Computed values

When the band of the antisymmetric O-C stretch of CH bonded to two O (one mode per cell) at the reacting site after the step O-HfCl3* + HCOOH → O-HfCl2(O2CH)* + HCl (earlier: HfCl4 binds at O-H and loses Cl as HCl) on alpha-cristobalite SiO₂ (101) surface carrying 4.9 × 10¹⁴ single silanols/cm² (in-plane cell area of 1.6 nm²) is calculated with r2SCAN+rVV10 (remark: such values missed their lab check in r2SCAN+rVV10; the product may have lower forms), the harmonic wavenumber is 1586 cm-1 and the harmonic wavenumber with D in place of H is 1565 cm-1.